Simulation summary

CCSD(T)//ωB97X-D3(BJ) predicts that the vapor-phase elimination of atomic H from CHFCl to give CFCl (remark: not checked against measurements) has a BDE at 0 K of 3.17 eV.
BEEF-vdW on rev-vdW-DF2 geometries gives an ordered monolayer of the thiol C7H8S (R-SH → RS* + ½ H2, R = benzyl) on (111) face of bare gold (4.58 molecules per nm², 2 per cell) (remark: not checked against measurements; without the herringbone reconstruction) a work function of the unfunctionalized surface of 5.38 eV.
PBEsol on HSE06 geometries gives substitutional gold complexed with a carbon interstitial defect in c-Si (charge -2, spin 1/2, about Cs symmetry, nucleus: Si with 1 C at 1.82 Å, 3 Si at 2.34 to 2.49 Å and 1 Au at 2.52 Å, 1.82 Å from the atom with the most spin) (remark: another electronic state than HSE06's; the isotropic part lacks core polarization) a Si-29 contact hyperfine constant of 5.49 MHz and a ²⁹Si anisotropic hyperfine parameter b (with A∥ = a + 2b) of -0.07 MHz.
r2SCAN meta-GGA predicts that an O atom (bonded to 2 Ga and 1 Zn; 3.31 Å from the defect) at interstitial H (charge -1; as H on metal; nearest metals Zn at 1.6 Å, Zn at 1.8 Å, In at 2.7 Å, Zn at 3.2 Å and Zn at 3.6 Å) in InGaZnO4 quenched into the amorphous state at 270 K ps⁻¹ (remark: such values missed their lab check; a learned potential made the glass; the structure isn't a minimum in HSE06; usually not the lowest form at this charge) has a ¹⁷O quadrupole coupling constant (C_Q) of 4.81 MHz and an asymmetry η_Q of the quadrupole coupling tensor of 0.86.
HISS + transition-state theory with r²SCAN prefactors predicts that an O vacancy in amorphous In-Ga-Zn oxide (In:Ga:Zn = 3:2:1) (mean over samples) (remark: a learned potential made the glass; not checked against measurements) has a lg(D / cm² s⁻¹) at 100 °C for q = +2 of -21.8, a lg(D / cm² s⁻¹) at 200 °C for q = +2 of -17.4, a lg(D / cm² s⁻¹) at 300 °C for q = +2 of -14.5 and a lg(D / cm² s⁻¹) at 400 °C for q = +2 of -12.5.
HSE06 on r²SCAN geometries predicts that a Ga atom (with a share of the trapped electrons; neighbours O at 1.85, 1.91 and 1.99 Å; nearest metal Ga at 2.42 Å; 1.72 Å from the defect) at an O vacancy (charge 0; the missing O was bonded to 2 Ga and 2 Zn; nearest metals Ga at 1.6 Å, Ga at 1.7 Å, Zn at 2.6 Å, Zn at 2.8 Å and Zn at 3.3 Å) in a-GaZnO (Ga:Zn = 1:2) (remark: such values missed their lab check; a learned potential made the glass; includes a lasting rearrangement of the glass) has a NQCC C_Q for Ga-71 of -30.8 MHz and an asymmetry η_Q of the quadrupole coupling tensor of 0.45.
ωB97M-V//ωB97X-D3(BJ) predicts that the gas-phase ion-pair formation e⁻ + V(iPr)Cl3 → V(iPr)Cl2⁺ + Cl⁻ + e⁻ (remark: not checked against measurements) has a thermodynamic energy threshold E_thr at 0 K of 7.81 eV.
HSE06-D3(BJ)//r²SCAN+rVV10 gives the etch step (*O)3SiF + COF2(g) → (*O)2SiF2 + *OCOF (COF2 breaking the Si-O back bond) on low-cristobalite SiO2(101) carrying 4.9 single silanol (≡Si–OH) sites per nm² (1.63 nm² cell) a calculated pre-reaction bandgap of the thin slab with surface states of 7.75 eV, a highest occupied orbital energy of the initial slab on the absolute vacuum scale of -9.15 eV, an E_LUMO − E_vac of the slab before reaction of -1.40 eV, a calculated transition-state bandgap of the thin slab with surface states of 7.65 eV and a calculated thin-slab band gap including surface states with the products adsorbed of 7.77 eV.
r2SCAN meta-GGA gives a substrate-free layer, 1.32 nm thick, parallel to the (111) plane of Rh [Fm-3m] (6 atomic layers) (remark: not checked against measurements; magnetic here, unlike the bulk, perhaps spuriously) an excess energy with respect to bulk at 0 K of 0.289 eV atom⁻¹ and an energy relative to bulk, normalised to the nominal surface area (T = 0 K) of 2.21 J/m².
RPBE//rev-vdW-DF2 predicts that C6H6 adlayer on the Si-terminated MoSi2(112) surface (tetragonal phase) (1.24 nm² cell) (remark: not checked against measurements; the surface itself rearranges; at best metastable in rev-vdW-DF2; a forced packing, past saturation; lies above a mixture of thinner and denser layers in rev-vdW-DF2) has a mean energy of adsorption per adsorbed species at 2.4 nm⁻² (more negative = stronger binding, zero = unbound) of 1.95 eV.
RPBE on rescaled r²SCAN geometries predicts that a substrate-free layer, 0.69 nm thick, parallel to the (111) plane of Al [Fm-3m] (3 atomic layers, with 7.3 O atoms/nm² adsorbed in an ordered layer on the top face, 300 K, current along [1-21]) (remark: not checked against measurements) has a ballistic conductance normalised to width of 6.48 G₀/nm, an area-normalized ballistic conductance of 0.714 ×10¹⁵ S/m², a ratio of ballistic conductance per cross-sectional area to that of the bulk of 0.481, a σ/σ_bulk (same constant τ) of 0.279 and a ballistic conductance relative to the clean film along the same crystal direction of 0.596.
r²SCAN+rVV10//rev-vdW-DF2 gives the reaction SiH2I2(a) → SiH2I(a) + I(a) on RhSi(011) in the MnP structure with Si termination (axes b < a < c) (remark: not checked against measurements) a ΔE of reaction with adsorbates at infinite separation of -1.75 eV.
PW6B95-D3(BJ)//ωB97X-D3(BJ) gives the gas-phase reaction Si(CH3)3(OCH3) + SiH3NHSiH3 → Si(CH3)3(N(SiH3)2) + CH3OH (second reactant: a molecular model of an imide bridge; surface modeled: silicon nitride) (remark: not checked against measurements) an enthalpy barrier at 298 K with respect to the free reactants on the singlet potential energy surface of 153.4 kJ mol⁻¹.
DFT (PBEsol) predicts that the band of the O-H stretch of OH bonded to Hf (one mode per cell) at the reacting site before the step O-H* + SiMe3Cl → O-SiMe3* + HCl on hydroxylated monoclinic HfO2(-111), with 2.3 terminal OH and 2.3 bridging OH per nm² (1.3 nm² cell) has an average interatomic distance in the bonds that stretch of 0.972 Å.
rev-vdW-DF2//r²SCAN+rVV10 gives the reaction Cl* + H* → HCl(g) (recombinative desorption) at neighbouring atoms of two dimers in one row (Si-Cl and Si-H) on otherwise adsorbate-free Si(001) 2×1 surface with one Ge atom in the subsurface directly under the adsorption site (2.36 nm² cell) (remark: r2SCAN+rVV10 missed its lab check on barriers; no saddle was found) an energy barrier of 2.35 eV.
LAK on r²SCAN geometries predicts that an O atom (bonded to 3 In and 1 Ga; 2.82 Å from the defect) at an O vacancy holding two H (charge 0; as two H on metals; the missing O was bonded to 3 In and 1 Zn; nearest metals Zn at 2.1 Å, In at 2.2 Å, In at 2.3 Å, In at 2.5 Å and Zn at 3.1 Å) in amorphous mixed oxide of indium, gallium and zinc in the atomic proportions 4:2:3 (remark: such values missed their lab check; a learned potential made the glass) has a ¹⁷O quadrupole coupling constant (C_Q) of -1.61 MHz.
one-shot HSE06 on r²SCAN+rVV10 orbitals and geometries gives an M-phase (P21/c) ZrO2 (110) film with 10 layers of metal ions and vacuum on both sides (bare) (remark: not checked against measurements; the k-mesh can miss a band edge) an EA (bulk band edge, mean of both faces) of 1.52 eV.
r²SCAN+rVV10 predicts that a (001) superlattice of anatase TiO2 and ZrO2 (1 and 1 cation planes in turn, stress-free, space group C2) (remark: not checked against measurements) has a normalized projection of the VBM onto O atoms of 0.97, a Ti weight at the conduction band minimum (CBM) of 0.90 and an O weight at the conduction band minimum (CBM) of 0.06.
scalar-relativistic MP2 predicts that an isolated pair of neutral Br and Sb atoms (lowest electronic state found, relative to the separate atoms) (remark: not checked against measurements; less sure, as one determinant describes the pair poorly) has an interaction potential at an internuclear distance of 0.4 Å of 5070.1 eV.
PBEsol on r²SCAN geometries predicts that substitutional Sn on the Ti site in amorphous Ti42C17N41 (mean over sites) (remark: not checked against measurements; a learned potential made the glass; some hops differ from the host atom's; some hops end in hardly any well; sites were chosen for an easy hop of the host's atom) has a vacancy-hop activation energy relative to Ti self-diffusion (migration barrier difference minus binding energy) of -1.40 eV.
transition-state theory on rev-vdW-DF2//r²SCAN+rVV10 predicts that the reaction MoO2Cl2 → MoO2Cl2* (between the inhibitors) at a full inhibitor layer of acetylacetone (enol) (bound by Hacac → C5H7O2* + ½ H2; 3.4 per nm²), less one molecule per cell, on TiN (100), bare (1.78 nm² cell, gas at 10 Pa) (remark: not checked against measurements; from a constrained structure, not a true saddle; the top may be a constrained point on the way into the layer; with estimated vibrations) has a log k_b (base 10, backward reaction, s⁻¹) at 400 °C of -8.8 and a log10 of the reaction probability per surface collision at 400 °C of -1.1.
ωB97M-V/SMD//B3LYP-D4 gives the aqueous oxidation of the Si-H bond of Si-H at a corner of a ten-atom cage cut from silicon and capped with H, as on a (111) face (a cluster model of silicon) by H2O2 (3 further explicit waters, etchant at 1 mol/L, multistep oxidation) (remark: this method missed its lab check) an electronic energy of the reactant complex relative to the isolated reactants of -22.9 kJ mol⁻¹, a ΔE_el(separated reactants → TS1, Si–O formation + 2 H transfers) of 53.7 kJ mol⁻¹, an electronic energy of the intermediate (IM, adduct) relative to the separated-reactant asymptote of 52.1 kJ mol⁻¹, an electronic energy of the second transition state relative to the separated reactants (H-O forms, Si-H breaks and O-O breaks) of 97.6 kJ/mol and an electronic energy change from the isolated reactants to the product complex of -438.3 kJ mol⁻¹.
r2SCAN meta-GGA predicts that a Zn atom (bonded to 5 O; to 4 O without the defect; 3.65 Å from the defect) at an O vacancy holding two H (charge 0; as two H on metals; the missing O was bonded to 2 Ga and 1 Zn; nearest metals Zn at 1.9 Å, Ga at 1.9 Å, Ga at 2.1 Å, Ga at 3.0 Å and Ga at 3.1 Å) in amorphous In-Ga-Zn oxide (In:Ga:Zn = 1:1:4) (remark: not checked against measurements; a learned potential made the glass; includes a lasting rearrangement of the glass; with the core hole its sign may differ) has an initial-state contribution to the Zn 1s binding energy shift from the average over Zn atoms in the defect-free film of -0.48 eV and a Zn 1s binding energy shift in the initial-state approximation, relative to the same atom without the defect of -0.28 eV.
HSE06 (partly with r²SCAN force constants) + T-matrix and Boltzmann transport gives Ta on In's site in bixbyite In2O3 [Ia-3] (C2-symmetric In site, charge +2, no free-carrier scattering, 1e20 defects/cm³) (remark: the same calculation in r2SCAN missed its lab check on dopants that give free carriers; the defect's scattering is probably a little low) a phonon thermal conductivity at 300 K with mean free paths limited to 20 nm by boundary scattering of 3.46 W/m-K, a phonon thermal conductivity at 300 K with mean free paths limited to 100 nm by boundary scattering of 5.58 W/m-K and a phonon thermal conductivity at 300 K with mean free paths limited to 1000 nm by boundary scattering of 9.24 W/m-K.